Q: What does RPBE give for Si_2O≡Si dangling bond near the Si(001)/Al2O3 interface (0.6 Å into the Si from interface 2, the lower (001) face of Si against Al2O3, total charge 0, reaction: Si• + NH3 → Si-NH2 + H) (remark: one path at one site in one model; the bonds that change differ from those named; the released atom ends up bonded, not free; not checked against measurements)?
A: The relative energy of the transition state (zero: separated neutral dangling bond and NH3 gas molecule) is 1.21 eV and the EFS − E(DB⁰) − E(NH3, gas) is 0.34 eV.

Task: estimate the RPBE result for a Si dangling bond (backed by three Si, a centre of the Pb family) near the interface of SiO2 on (110) silicon (0.9 Å into the Si from interface 1, total charge 0, reaction: Si• + NH3 → Si-NH2 + H) (remark: one path at one site in one model; the bonds that change differ from those named; the released atom ends up bonded, not free; not checked against measurements).
Answer: relative energy of the transition state (zero: separated neutral dangling bond and NH3 gas molecule) 1.26 eV

Q: What does r2SCAN give for a Ge-centred dangling bond with Si₂Ge back-bonds near the SiO2/Si0.5Ge0.5(001) interface with Si0.5Ge0.5 at its own relaxed lattice constant (0.5 Å into the Si0.5Ge0.5 from interface 2, total charge 0, reaction: Ge• + NH3 → Ge-NH2 + H) (remark: one path at one site in one model; the bonds that change differ from those named; the released atom ends up bonded, not free; not checked against measurements)?
A: The relative energy of the transition state (zero: separated neutral dangling bond and NH3 gas molecule) is 0.90 eV and the EFS − E(DB⁰) − E(NH3, gas) is 0.50 eV.

Q: What does LC-ωPBE give for Ge_2O≡Ge dangling bond near the Ge(001)/SiO2 interface (0.6 Å into the Ge from interface 1, total charge 0, reaction: Ge• + NH3 → Ge-NH2 + H) (remark: one path at one site in one model; the bonds that change differ from those named; the released atom ends up bonded, not free; not checked against measurements)?
A: The relative energy of the transition state (zero: separated neutral dangling bond and NH3 gas molecule) is 1.82 eV and the EFS − E(DB⁰) − E(NH3, gas) is 1.37 eV.